Relaxed structures from a DFT study of N on Si's site near the interface of SiO2 on Si(001)

They can include metastable forms and reference structures, such as a clean host or a free molecule. Learned potentials proposed many of the starting structures, and made any amorphous part.

A periodic cell (H12NO172Si331, charge +1), relaxed in HSE06:
516
Lattice="12.1738 12.1738 0 -12.1738 12.1738 0 -0.3008 0.1299 29.8115" pbc="T T T"
O 0.969 20.512 0.049
O 5.979 6.083 0.146
O 0.975 8.327 0.05
Si -2.825 11.271 0.154
Si 9.374 11.257 0.153
O 6.006 18.238 0.165
O -8.348 13.548 0.265
O 3.823 13.553 0.268
Si 2.468 8.959 0.426
Si 2.466 21.132 0.427
O -1.744 10.133 0.518
Si -9.901 13.098 0.575
Si 2.269 13.102 0.575
O -1.722 22.303 0.554
Si 4.487 5.562 0.654
Si -4.684 6.619 0.721
Si -0.446 7.689 0.665
Si -5.059 10.567 0.667
Si 7.132 10.553 0.684
Si -6.871 14.091 0.732
Si 5.304 14.089 0.729
Si 4.503 17.727 0.656
Si -4.709 18.797 0.712
Si -0.445 19.877 0.677
Si -0.256 3.918 0.779
Si -0.274 16.087 0.781
Si -2.599 3.301 0.948
Si -2.618 15.465 0.948
O 9.861 12.513 1.03
O -2.372 12.486 1.101
Si -9.847 10.986 1.718
Si 2.331 10.986 1.71
Si 3.528 7.346 1.848
Si 3.525 19.514 1.837
Si -1.262 9.449 1.946
Si 1.126 2.437 1.982
Si -0.065 5.881 2.022
Si -4.964 8.593 1.966
Si 7.208 8.577 1.996
Si 6.124 12.249 1.958
Si -6.055 12.255 1.969
Si 1.113 14.609 1.985
Si -0.078 18.056 2.015
Si -1.243 21.634 1.99
Si -3.727 4.975 2.105
Si -7.352 15.916 2.087
Si 4.829 15.91 2.092
Si -3.765 17.148 2.082
Si -2.548 13.591 2.292
Si 9.665 13.577 2.256
Si 0.523 10.422 3.187
Si -7.996 11.556 3.172
Si 4.183 11.559 3.17
Si 0.544 22.622 3.236
Si 2.926 3.145 3.34
Si 1.775 6.654 3.28
Si -6.846 8.007 3.259
Si 5.317 7.984 3.301
Si 2.924 15.317 3.339
Si 1.769 18.821 3.276
Si -3.128 9.103 3.354
Si -5.544 16.459 3.445
Si 6.65 16.46 3.437
Si -1.927 17.736 3.418
Si -3.124 21.269 3.375
Si -0.577 1.784 3.479
Si -1.881 5.548 3.461
Si -4.413 12.885 3.518
Si 7.811 12.863 3.466
Si -0.598 13.955 3.48
Si 1.135 8.558 4.56
Si -7.421 9.799 4.646
Si -8.625 13.395 4.579
Si 3.555 13.395 4.58
Si 1.128 20.722 4.569
Si 2.37 4.927 4.736
Si 5.967 6.134 4.72
Si -6.182 6.18 4.66
Si 4.763 9.807 4.653
Si -3.732 10.966 4.698
Si 8.456 10.97 4.7
Si -0.045 12.109 4.746
Si -1.31 15.855 4.715
Si 2.36 17.095 4.739
Si -1.236 3.654 4.77
Si -2.515 7.355 4.786
Si -12.188 12.164 4.805
Si 7.219 14.659 4.812
Si -2.526 19.514 4.795
Si -5.032 14.691 4.875
Si -0.642 7.983 6.03
Si 2.937 9.162 5.985
Si -5.58 10.361 6.023
Si 6.606 10.374 6.032
Si 1.787 12.782 6.031
Si 5.342 14.013 6.035
Si -0.652 20.142 6.041
Si 2.932 21.326 5.986
Si -3.091 3.079 6.099
Si 0.608 4.298 6.138
Si 4.148 5.471 6.135
Si -4.373 6.742 6.072
Si -1.909 11.556 6.066
Si 10.279 11.568 6.073
Si -10.33 12.845 6.109
Si -6.928 14.017 6.113
Si -3.125 15.249 6.102
Si 0.513 16.478 6.06
Si 4.199 17.708 6.052
Si -4.385 18.905 6.086
Si -3.742 4.91 7.419
Si -0.072 6.144 7.393
Si 3.57 7.358 7.386
Si -4.975 8.562 7.421
Si 7.205 8.562 7.423
Si -1.287 9.756 7.432
Si -9.815 10.963 7.387
Si 2.375 10.967 7.391
Si -6.187 12.19 7.383
Si 6.02 12.211 7.389
Si -2.506 13.403 7.407
Si 9.746 13.433 7.407
Si 1.144 14.627 7.373
Si 4.776 15.855 7.387
Si -3.82 17.054 7.426
Si -0.105 18.296 7.403
Si 3.553 19.528 7.389
Si -1.292 21.931 7.431
Si 1.412 2.549 7.579
Si -7.662 15.756 7.592
Si -1.899 5.524 8.748
Si 1.79 6.623 8.723
Si 4.195 11.582 8.75
Si -8.037 11.679 8.726
Si -4.354 12.814 8.735
Si 7.871 12.838 8.737
Si -0.673 14.012 8.744
N -9.211 15.251 8.748
Si 2.956 15.253 8.74
Si 1.731 18.893 8.75
Si -0.578 1.897 8.771
Si 5.389 7.936 8.774
Si -6.811 7.987 8.768
Si -3.131 9.144 8.773
Si 0.558 10.348 8.759
Si -5.675 16.411 8.788
Si 6.594 16.468 8.757
Si -1.95 17.673 8.754
Si -3.13 21.319 8.779
Si 0.531 22.574 8.762
Si 2.455 4.631 9.912
Si -8.7 13.685 9.901
Si -1.283 3.695 10.105
Si -2.538 7.303 10.13
Si 1.15 8.472 10.084
Si -7.418 9.843 10.109
Si 4.788 9.767 10.112
Si -3.739 10.999 10.093
Si 8.437 11.005 10.095
Si -12.258 12.23 10.117
Si -0.063 12.197 10.108
Si 3.563 13.422 10.088
Si -4.935 14.634 10.114
Si 7.231 14.648 10.105
Si -1.277 15.853 10.1
Si 2.368 17.072 10.107
Si -6.183 18.266 10.134
Si 5.972 18.298 10.123
Si -2.54 19.473 10.132
Si 1.118 20.724 10.086
Si 0.621 4.215 11.388
Si 4.157 5.412 11.434
Si -0.687 7.913 11.437
Si 2.949 9.124 11.424
Si -5.574 10.41 11.44
Si -1.912 11.621 11.441
Si -10.424 12.919 11.4
Si 5.392 14.024 11.436
Si -6.837 14.081 11.363
Si -0.698 20.098 11.447
Si 2.943 21.327 11.424
Si -3.119 3.103 11.458
Si -4.365 6.68 11.493
Si 6.612 10.4 11.452
Si 10.25 11.631 11.453
Si 1.746 12.828 11.47
Si -3.106 15.276 11.461
Si 0.564 16.445 11.463
Si 4.165 17.676 11.507
Si -4.354 18.846 11.506
Si 0.015 6.074 12.735
Si -1.337 9.759 12.743
Si 2.328 10.95 12.746
Si -9.824 11.016 12.693
Si -1.343 21.943 12.748
Si 3.507 7.295 12.78
Si 7.188 8.546 12.767
Si -4.997 8.555 12.757
Si 5.993 12.226 12.814
Si -6.231 12.251 12.753
Si -2.497 13.466 12.805
Si 9.672 13.475 12.813
Si -7.365 15.813 12.843
Si 4.804 15.817 12.835
Si -0.035 18.273 12.794
Si 3.529 19.531 12.832
Si 1.179 2.485 12.886
Si -3.733 4.863 12.9
Si 1.181 14.651 12.878
Si -3.725 17.032 12.912
Si 0.512 22.534 14.032
Si -1.79 5.485 14.121
Si 5.358 7.945 14.103
Si -6.803 7.982 14.137
Si -3.189 9.195 14.077
Si 8.99 9.198 14.097
Si 0.499 10.319 14.067
Si 4.134 11.548 14.103
Si -8.043 11.57 14.093
Si -4.383 12.941 14.102
Si 7.822 12.924 14.148
Si -0.687 1.905 14.2
Si 1.738 6.681 14.216
Si -0.683 14.073 14.197
Si -1.815 17.681 14.173
Si 1.737 18.876 14.224
Si -9.126 15.187 14.272
Si 3.046 15.185 14.27
Si -5.593 16.397 14.271
Si 6.576 16.396 14.268
Si -2.444 7.383 15.362
Si -3.828 11.075 15.37
Si 8.369 11.063 15.41
Si -0.103 12.146 15.396
Si -2.452 19.577 15.408
Si -0.1 24.329 15.394
Si -6.199 6.169 15.464
Si 1.05 8.533 15.522
Si -7.404 9.796 15.499
Si 4.763 9.76 15.491
Si -6.2 18.339 15.464
Si 1.063 20.744 15.506
Si -1.251 3.717 15.618
Si 2.502 4.892 15.585
Si -8.586 13.275 15.606
Si 3.583 13.265 15.602
Si -1.25 15.883 15.623
Si 2.501 17.071 15.58
Si -5.033 14.56 15.731
Si 7.139 14.56 15.739
Si -4.221 6.596 16.604
Si -4.231 18.773 16.624
Si -5.739 10.932 16.728
Si 6.431 10.907 16.729
Si -1.913 11.426 16.667
Si 10.28 11.432 16.694
Si -0.936 8.443 16.83
Si 2.834 9.334 16.782
Si -9.333 9.358 16.782
Si -10.4 12.274 16.784
Si 1.773 12.26 16.785
Si -0.913 20.637 16.845
Si -3.292 3.56 16.867
Si 0.683 4.319 16.916
Si -3.29 15.731 16.867
Si 0.688 16.485 16.912
Si 4.31 5.568 16.992
Si -6.646 13.214 16.982
Si 5.523 13.197 16.978
Si 4.308 17.742 16.988
O -3.883 5.072 17.09
O -3.891 17.24 17.08
O -1.474 9.934 17.172
O -1.433 22.127 17.217
O -9.844 10.821 17.288
O 2.325 10.802 17.277
O 0.405 5.766 17.6
O 0.411 17.927 17.606
H -7.374 16.507 17.672
H 4.798 16.51 17.674
O -4.296 7.653 17.844
H -2.166 12.29 17.85
H 10.041 12.316 17.863
O -4.325 19.799 17.885
O 3.084 8.406 18.12
O 6.87 10.146 18.125
O -5.293 10.159 18.116
O 1.063 15.487 18.145
O 3.099 20.593 18.109
O 1.053 3.331 18.159
O -10.911 12.93 18.18
O 1.272 12.911 18.188
O -0.847 7.832 18.339
O -0.808 20.009 18.345
O -2.958 3.116 18.406
O -2.968 15.295 18.411
Si 4.154 7.29 18.636
Si 4.165 19.472 18.622
Si -0.475 6.347 18.822
Si -5.126 8.684 18.764
Si 7.03 8.677 18.789
Si -0.47 18.515 18.823
O -6.606 8.056 18.908
O 5.545 8.064 18.939
Si 1.583 2.081 19.029
O -1.806 5.463 18.97
Si 1.588 14.244 19.026
O -1.815 17.646 18.959
Si -7.575 13.496 19.202
Si 4.601 13.483 19.199
O -8.98 14.347 19.221
O 3.199 14.338 19.222
Si -2.509 4.148 19.583
Si -2.511 16.331 19.581
O -7.868 12.008 19.811
O 4.305 11.997 19.813
O 3.729 6.712 20.114
O 3.739 18.904 20.105
O 0.39 6.358 20.163
O -4.328 8.84 20.154
O 7.835 8.842 20.173
O -6.546 14.274 20.179
O 5.635 14.261 20.171
O 0.382 18.508 20.171
O 0.777 1.971 20.427
O -3.766 4.642 20.438
O 0.778 14.146 20.422
O -3.761 16.824 20.446
O -1.417 3.399 20.466
O -1.411 15.584 20.457
H -10.054 11.004 20.62
H 2.116 11 20.625
O -6.087 17.916 20.8
O 6.088 17.918 20.792
H 2.412 20.108 21.049
H 2.408 7.963 21.066
O -3.449 11.144 21.129
O 8.716 11.147 21.144
Si -8.721 11.391 21.075
Si 3.45 11.388 21.077
O 10.588 13.042 21.146
O -1.59 13.051 21.132
O -4.178 13.631 21.098
O 8.002 13.637 21.104
Si -0.641 2.192 21.171
Si -0.642 14.372 21.163
Si 4.709 6.357 21.38
Si 4.712 18.537 21.373
Si -4.906 4.921 21.522
Si -4.052 9.694 21.502
Si 8.116 9.696 21.519
Si -5.63 14.192 21.509
Si 6.545 14.19 21.506
Si -4.903 17.097 21.53
Si 0.535 6.966 21.648
Si 0.531 19.14 21.646
O 1.707 8.069 21.714
O -7.968 10.111 21.71
O 4.199 10.107 21.715
Si -3.06 12.61 21.661
Si 9.113 12.611 21.672
O 1.712 20.233 21.695
O -0.847 7.666 22.067
O -5.461 15.688 22.093
O 6.703 15.689 22.085
O -0.846 19.856 22.058
O -7.132 7.701 22.199
O 5.035 7.699 22.202
O -8.829 12.536 22.215
O 3.344 12.536 22.215
O 4.014 5.23 22.297
O -5.453 9.802 22.281
O 6.714 9.801 22.299
O 4.009 17.409 22.285
O -2.99 9.01 22.485
O -2.992 21.19 22.499
O 0.803 5.704 22.62
Si -6.936 9.255 22.593
Si 5.231 9.252 22.6
O -6.321 13.256 22.644
O 5.852 13.255 22.641
O 0.787 17.886 22.632
O -0.399 2.659 22.698
O -0.402 14.834 22.692
O -4.407 5.806 22.781
O -4.408 17.983 22.79
O -2.205 4.571 23.206
Si -1.8 8.237 23.221
Si -7.843 13.317 23.221
Si 4.331 13.319 23.218
O -8.277 14.865 23.184
O 3.898 14.867 23.174
O -2.207 16.743 23.208
Si -1.795 20.414 23.221
O -3.127 12.695 23.277
O 9.043 12.702 23.288
Si 3.884 4.242 23.572
Si 3.881 16.42 23.559
Si -1.163 3.514 23.84
Si -1.166 15.683 23.838
Si -3.222 5.639 23.868
Si -3.218 17.815 23.873
O -2.454 7.035 24.093
O -2.441 19.207 24.09
Si 1.087 5.324 24.154
O -0.93 9.157 24.235
O -7.157 9.422 24.196
O 5.005 9.417 24.202
Si 1.082 17.495 24.16
O -0.922 21.329 24.238
O 2.469 4.527 24.275
O 2.465 16.7 24.263
O -0.867 12.415 24.489
O 11.307 12.417 24.49
Si -2.317 13.107 24.604
Si 9.859 13.113 24.611
O 5.047 16.713 24.649
O -2.056 2.525 24.748
O -0.074 4.333 24.705
O -7.936 12.637 24.695
O 4.238 12.642 24.694
O -2.061 14.694 24.743
O -0.076 16.498 24.707
O -7.123 16.705 24.662
O 1.149 6.677 25.019
O -10.477 11.999 24.986
O 1.699 12 24.985
O 1.148 18.84 25.035
O 4.802 7.058 25.17
O 4.81 19.238 25.167
O -3.767 5.107 25.285
O -3.757 17.29 25.295
Si -6.733 8.517 25.474
Si 5.437 8.51 25.476
O 7.059 8.504 25.649
Si -11.949 12.152 25.634
Si 0.226 12.154 25.633
O -5.111 8.512 25.654
Si -0.999 9.372 25.846
Si -9.088 12.284 25.777
Si 3.088 12.285 25.777
Si -0.999 21.543 25.849
Si 4.952 5.612 25.862
O -3.101 12.628 25.913
O 9.083 12.636 25.924
Si 4.949 17.788 25.854
O -2.581 9.416 26.149
O -2.584 21.582 26.143
O -0.242 10.741 26.309
O -0.246 22.914 26.311
Si 1.13 7.374 26.47
O 2.264 8.526 26.517
Si 1.129 19.545 26.483
O 2.262 20.698 26.523
O 0.322 1.3 26.608
O -0.299 8.128 26.629
O 0.323 13.477 26.605
O -0.3 20.301 26.637
Si -4.097 9.274 26.666
Si 8.072 9.274 26.657
O -8.871 11.014 26.746
O 3.307 11.013 26.744
O -5.885 17.908 26.746
O 6.284 17.895 26.744
Si -4.415 5.073 26.756
O 3.696 5.21 26.776
O 7.473 10.769 26.838
O -9.26 13.571 26.754
O 2.915 13.57 26.756
Si -4.409 17.262 26.765
O 3.688 17.391 26.76
O -7.363 8.996 26.891
O 4.812 8.991 26.894
O -4.694 10.766 26.866
Si -3.88 12.118 27.211
Si 8.303 12.104 27.212
O -4.691 15.749 27.236
O 7.478 15.731 27.222
Si -8.858 9.49 27.271
Si 3.317 9.488 27.269
Si -10.609 14.098 27.485
Si 1.566 14.1 27.485
O 1.755 3.545 27.647
O 1.405 6.2 27.573
O 1.758 15.72 27.648
O 1.408 18.377 27.59
Si 2.491 5 27.816
O -3.451 5.89 27.776
O -4.893 13.234 27.769
O 7.309 13.22 27.802
Si 2.497 17.175 27.817
O -3.447 18.083 27.784
O -4.009 8.478 28.07
O -4.018 20.668 28.07
O 9.332 11.713 28.397
O -2.851 11.779 28.412
Si -4.879 14.701 28.438
Si 7.302 14.7 28.442
Si -3.432 7.154 28.817
Si -3.441 19.348 28.825
O -9.167 9.4 28.862
O 3.008 9.392 28.86
O -10.886 13.391 28.919
O 1.287 13.394 28.918
H -0.16 4.281 29.181
H -6.166 10.488 29.249
H -0.184 16.444 29.18
O 3.168 5.178 29.282
H 6.045 10.46 29.255
O -6.271 14.774 29.28
O 5.904 14.77 29.275
O 3.194 17.344 29.273
O -1.905 7.424 29.357
O -3.616 14.977 29.402
O 8.558 15.011 29.402
O -1.922 19.631 29.379
